First-principles data

Within HSE06, ZrIn2Ga [I4/mmm, No. 139] is found to have an elastic Debye temperature of 346.1 K.

Within LDA, GaAlNAs [Pmm2, No. 25] is found to have a density of states within about 0.2 eV of the Fermi level of 0.160 states/eV per atom and a mean Fermi velocity of 3.988 10⁵ m/s.

W was studied in HSEsol, where its density of states within about 0.2 eV of the Fermi level equals 0.291 states/eV per atom and its mean Fermi velocity equals 10.16 10⁵ m/s.

TiWS3Se [R3m, No. 160] was studied in r²SCAN+D3(BJ), where its density equals 5.914 g/cm³, its mean distance to the nearest neighbour equals 2.436 Å, its lattice constant a equals 3.279 Å, its lattice constant c equals 36.81 Å and its mean distance from the W site to its 6 nearest neighbours equals 2.474 Å.

Within HSE06+D3, C12H4P2Se2 [P-1] (at 6 GPa) is found to have a longest distance from C to its first shell of neighbours of 1.545 Å and a change in volume of -26.72 %.

CrWP8 [C2, No. 5] was studied in vdW-DF2, where its density of states within about 0.2 eV of the Fermi level equals 0.147 states/eV per atom.

Pt2Li3 [I4/mmm, No. 139] was studied in MACE-MPA-0 (machine-learned potential) (remark: doubtful: it relaxed to a cell whose proportions differ from the given one's by over 8%), where its energy of formation equals -0.5 eV per atom.

Within r2SCAN, BaTiV2O8 [P-3m1] is found to have an energy of formation of -3.0 eV per atom.

ZrTaSe4 [C2/m] was studied in r²SCAN+rVV10, where its energy of formation equals -1.2 eV per atom.

Within SevenNet-0 (machine-learned potential), Co10NiPtAl4 [Imm2, No. 44] (uniaxial [100] strain of -1.5%) is found to have a volume of 12 Å³ per atom.

Within HSE06, MgZrN2 [P3m1, No. 156] is found to have an elastic constant C13 of 74.78 GPa, an elastic constant C33 of 361.4 GPa, an elastic constant C44 of 36.07 GPa, a Poisson's ratio (Hill average) of 0.318, a longitudinal speed of sound in a polycrystal of 7.702 km/s and a transverse speed of sound in a polycrystal of 3.982 km/s.

Within r2SCAN, Na2Nb2Se3Te [P3m1, No. 156] is found to have a hole mass (harmonic mean over directions) of 0.742 m_e, a shear modulus (Hill average) of 41.11 GPa, a Young's modulus (Hill average) of 101.4 GPa, an elastic constant C11 of 129.7 GPa and an elastic constant C12 of 37.64 GPa.